First-principles data

Formula	Symmetry	System	Theory	Remark	Result	experimental value
zirconium monosilicide (ZrSi)	Cmmm	-	PBEsol	doubtful: it includes the strain energy of another functional's geometry	formation energy from the elements -0.63 eV atom⁻¹	ZrSi (orthorhombic): formation enthalpy = -35.4 kcal/mol
ScNbH<sub>2</sub>	Pmmm	uniaxial [100] strain of +0.8%	r²SCAN	-	volume per atom 11.7 A^3/atom	-
ordered Na<sub>0.5</sub>Li<sub>0.5</sub>S	P-3m1	-	HSE06@PBE	-	calculated band-gap energy 2.22 eV	-
RuCr<sub>2</sub>O<sub>6</sub>	P4<sub>2</sub>/mnm	-	PBE+U	-	volume per atom 10.5 A^3/atom	-
cubic Ca<sub>3</sub>NAs	-	-	LDA	-	softest optical mode frequency at q = 0 (negative if unstable) 92.44 cm^-1	-
ordered InP<sub>0.25</sub>As<sub>0.25</sub>Sb<sub>0.5</sub>	R3m	-1% biaxial strain parallel to (0001)	r2SCAN+rVV10	doubtful	near-Fermi-level density of states (DOS, window half-width ≈ 0.2 eV) 0.023 states/eV per atom	-
MnNi<sub>2</sub>Cu<sub>2</sub>	I4/mmm	-	PBE	doubtful: it includes the strain energy of another functional's geometry	formation energy from the elements 0.12 eV atom⁻¹	-
CuAu-I-type platinum manganese	-	-	RPBE	doubtful: the run may have ended in a false, metastable or unconverged electronic or spin state	near-Fermi-level density of states (DOS, window half-width ≈ 0.4 eV) 0.540 states/eV per atom; largest single-site spin moment (m<sub>max</sub>) 3.437 μB	ordered moment = 4.3 μB (tetragonal, for Mn, 290 K)
Fe<sub>2</sub>CoNiB<sub>4</sub>	Pm	-1% biaxial strain parallel to (100)	PBEsol	-	total magnetic moment per atom 0.14 μB per atom	-
BaSrSnTiO<sub>6</sub>	Pmmm	+1.5% [001] uniaxial strain, lateral dimensions fixed	LDA	-	calculated band-gap energy 2.31 eV	-
rock-salt silver bromide	-	-1% biaxial strain parallel to (111)	PBEsol	-	lattice parameter a 5.666 Å; density ρ 6.859 g/cc; mean nearest-neighbour (NN) spacing 2.833 Å; shortest Ag–X distance (X in the first shell) 2.833 Å; distance from silver to the furthest atom in its first coordination sphere 2.833 Å; (111) out-of-plane strain 1.549 %	unstrained AgBr (cubic, Fm-3m): density = 6473 kg/m³, or 6.473 g/cm³ (293 K); unstrained AgBr (sodium chloride structure, Fm-3m): a = 5.77 Å (298 K)
tetragonal PTO	-	-	HSE06	-	calculated band-gap energy 2.86 eV	-